Computed values

Q: What does r²SCAN give for Cs2 S1 Se4 Ta2 Te1 in P1, #1?
A: The shear modulus (Hill average) is 8.79 GPa, the Young's modulus (Hill average) is 22.37 GPa, the Poisson's ratio (Hill average) is 0.273, the longitudinal speed of sound in a polycrystal is 2.228 km/s, the transverse speed of sound in a polycrystal is 1.246 km/s and the elastic Debye temperature is 129.6 K.

Task: estimate the PET-MAD-S 1.6+D3(BJ) (machine-learned potential) result for Cd2 Hg1 S4 Zn1 in P3m1, #156.
Answer: shear modulus (Hill average) 16.56 GPa, Young's modulus (Hill average) 45.72 GPa, elastic constant C11 83.22 GPa, elastic constant C12 52.98 GPa, elastic constant C13 48.56 GPa and elastic constant C33 108.8 GPa

Q: What does GFN1-xTB (tight binding) give for C1 Ti1 V1 in P3m1, #156 (SL with (m, n) = (1, 1)) (remark: doubtful: the cell is unstable against strain in DFT)?
A: The shear modulus (Hill average) is 79.88 GPa, the Young's modulus (Hill average) is 206.0 GPa, the Poisson's ratio (Hill average) is 0.290, the longitudinal speed of sound in a polycrystal is 7.047 km/s, the transverse speed of sound in a polycrystal is 3.835 km/s and the elastic Debye temperature is 567.7 K.

Q: What does PET-OMAD-S (machine-learned potential) give for Ge2 W1 Zr1 in P-6m2, #187 (remark: doubtful: it relaxed to a cell whose proportions differ from the given one's by over 8%)?
A: The shear modulus (Hill average) is 45.03 GPa, the Young's modulus (Hill average) is 121.6 GPa, the elastic constant C11 is 145.5 GPa, the elastic constant C12 is 109.9 GPa, the elastic constant C13 is 151.0 GPa and the elastic constant C33 is 248.2 GPa.

Q: What does PET-OMat-S (machine-learned potential) give for Cu1 Se2 Y1 in Pnma, #62?
A: The shear modulus (Hill average) is 22.12 GPa, the Young's modulus (Hill average) is 58.52 GPa, the Poisson's ratio (Hill average) is 0.323, the longitudinal speed of sound in a polycrystal is 3.933 km/s, the transverse speed of sound in a polycrystal is 2.013 km/s and the elastic Debye temperature is 234.1 K.

Task: estimate the PET-OMat-S (machine-learned potential) result for V2Pd in P4/nmm.
Answer: shear modulus (Hill average) 44.55 GPa, Young's modulus (Hill average) 123.1 GPa, elastic constant C11 225.1 GPa, elastic constant C12 151.6 GPa, elastic constant C13 148.7 GPa and elastic constant C33 211.9 GPa

Task: estimate the PET-OMat-S (machine-learned potential) result for Cr6 Hf2 Ta3 Zr1 in Cmmm, #65.
Answer: shear modulus (Hill average) 48.49 GPa, Young's modulus (Hill average) 130.7 GPa, Poisson's ratio (Hill average) 0.347, longitudinal speed of sound in a polycrystal 4.285 km/s, transverse speed of sound in a polycrystal 2.072 km/s and elastic Debye temperature 275.4 K

Task: estimate the SevenNet-l3i5 (machine-learned potential) result for As1 Ga1 O1 Zn1 in Pca21, #29.
Answer: shear modulus (Hill average) 24.45 GPa, Young's modulus (Hill average) 65.87 GPa, Poisson's ratio (Hill average) 0.347, longitudinal speed of sound in a polycrystal 4.391 km/s, transverse speed of sound in a polycrystal 2.126 km/s and elastic Debye temperature 274.8 K

Task: estimate the PET-OMat-S (machine-learned potential) result for Ga1 N1 Ti3 in P4/mbm, #127.
Answer: shear modulus (Hill average) 59.08 GPa, Young's modulus (Hill average) 157.4 GPa, elastic constant C11 261.0 GPa, elastic constant C12 93.94 GPa, elastic constant C13 117.8 GPa and elastic constant C33 226.8 GPa

Task: estimate the MACE-MPA-0 (machine-learned potential) result for As2 Ba2 O1 Pb2 in I4/mmm, #139.
Answer: shear modulus (Hill average) 20.87 GPa, Young's modulus (Hill average) 53.23 GPa, elastic constant C11 75.72 GPa, elastic constant C12 28.44 GPa, elastic constant C13 20.45 GPa and elastic constant C33 67.09 GPa

Task: estimate the EAM (force field) result for Cu2 Pt3 in P-3m1, #164.
Answer: shear modulus (Hill average) 31.62 GPa, Young's modulus (Hill average) 90.21 GPa, elastic constant C11 248.6 GPa, elastic constant C12 214.8 GPa, elastic constant C13 159.2 GPa and elastic constant C33 277.1 GPa

Q: What does PET-OMAD-S (machine-learned potential) give for Cu2 Hg1 S2 Se2 Sn1 in Fmm2, #42?
A: The shear modulus (Hill average) is 20.46 GPa, the Young's modulus (Hill average) is 55.53 GPa, the Poisson's ratio (Hill average) is 0.357, the longitudinal speed of sound in a polycrystal is 3.855 km/s, the transverse speed of sound in a polycrystal is 1.817 km/s and the elastic Debye temperature is 216.0 K.

Task: estimate the LDA result for La1 O2 Y1 in R-3m, #166.
Answer: shear modulus (Hill average) 45.65 GPa, Young's modulus (Hill average) 120.3 GPa, elastic constant C11 160.1 GPa, elastic constant C12 66.70 GPa, elastic constant C13 79.11 GPa and elastic constant C33 239.9 GPa

Q: What does PET-OMat-S (machine-learned potential) give for Ge2 Ta1 V2 Zr1 in P4mm, #99?
A: The shear modulus (Hill average) is 51.66 GPa, the Young's modulus (Hill average) is 140.3 GPa, the elastic constant C11 is 197.2 GPa, the elastic constant C12 is 191.6 GPa, the elastic constant C13 is 96.92 GPa and the elastic constant C33 is 317.4 GPa.

Task: estimate the PET-MAD-S 1.6 (machine-learned potential) result for Ga3 La1 Mg4 in P4/mmm, #123.
Answer: shear modulus (Hill average) 30.44 GPa, Young's modulus (Hill average) 76.44 GPa, elastic constant C11 87.62 GPa, elastic constant C12 39.15 GPa, elastic constant C13 32.12 GPa and elastic constant C33 87.78 GPa

Q: What does PBEsol give for Rb2Na2ZrS3Se in P1?
A: The shear modulus (Hill average) is 4.98 GPa, the Young's modulus (Hill average) is 13.09 GPa, the Poisson's ratio (Hill average) is 0.314, the longitudinal speed of sound in a polycrystal is 2.684 km/s and the transverse speed of sound in a polycrystal is 1.396 km/s.

Q: What does PBEsol give for InGaAl2Sb4 in Amm2?
A: The shear modulus (Hill average) is 26.45 GPa, the Young's modulus (Hill average) is 67.49 GPa, the Poisson's ratio (Hill average) is 0.276, the Vickers hardness (empirical estimate) is 3.994 GPa, the longitudinal speed of sound in a polycrystal is 4.152 km/s and the transverse speed of sound in a polycrystal is 2.310 km/s.

Q: What does PET-OMat-S (machine-learned potential) give for Er1 Ir4 Sr1 in F-43m, #216?
A: The shear modulus (Hill average) is 55.65 GPa, the Young's modulus (Hill average) is 150.6 GPa, the elastic constant C11 is 231.0 GPa, the elastic constant C12 is 141.4 GPa, the elastic constant C44 is 64.35 GPa and the Poisson's ratio (Hill average) is 0.353.

Task: estimate the PBEsol result for Ra2SrCaBr8 in C2/m.
Answer: shear modulus (Hill average) 6.86 GPa, Young's modulus (Hill average) 19.11 GPa, highest zone-centre vibration of the computed cell 155.6 cm⁻¹, energy of mixing from RaSrBr4 and RaCaBr4 in the R-3m structure 1.258 meV/atom, Poisson's ratio (Hill average) 0.392 and longitudinal speed of sound in a polycrystal 2.828 km/s

Task: estimate the GFN1-xTB (tight binding) result for Al4 N1 P3 in P-43m, #215.
Answer: shear modulus (Hill average) 36.56 GPa, Young's modulus (Hill average) 94.08 GPa, highest zone-centre vibration of the computed cell 382.9 cm⁻¹, Poisson's ratio (Hill average) 0.287, Vickers hardness (empirical estimate) 5.520 GPa and longitudinal speed of sound in a polycrystal 7.250 km/s

Q: What does PBEsol give for AgSbS in Pnma?
A: The shear modulus (Hill average) is 12.39 GPa, the Young's modulus (Hill average) is 34.36 GPa, the Poisson's ratio (Hill average) is 0.386, the longitudinal speed of sound in a polycrystal is 3.471 km/s, the transverse speed of sound in a polycrystal is 1.494 km/s and the elastic Debye temperature is 169.4 K.

Q: What does MACE-MPA-0 (machine-learned potential) give for HfRu2Si2 in I4/mmm?
A: The shear modulus (Hill average) is 67.39 GPa, the Young's modulus (Hill average) is 181.8 GPa, the elastic constant C11 is 302.4 GPa, the elastic constant C12 is 146.8 GPa, the elastic constant C13 is 146.2 GPa and the elastic constant C33 is 325.9 GPa.

Task: estimate the PET-OMAD-S (machine-learned potential) result for H4 Lu4 S2 Se1 Te1 in C2/m, #12.
Answer: shear modulus (Hill average) 49.02 GPa, Young's modulus (Hill average) 122.9 GPa, Poisson's ratio (Hill average) 0.253, longitudinal speed of sound in a polycrystal 4.066 km/s, transverse speed of sound in a polycrystal 2.336 km/s and elastic Debye temperature 313.1 K

Task: estimate the PET-OMAD-S (machine-learned potential) result for Cu1 P1 S1 Si1 in R3m, #160.
Answer: shear modulus (Hill average) 42.24 GPa, Young's modulus (Hill average) 110.6 GPa, elastic constant C11 153.9 GPa, elastic constant C12 66.11 GPa, elastic constant C13 61.46 GPa and elastic constant C33 186.9 GPa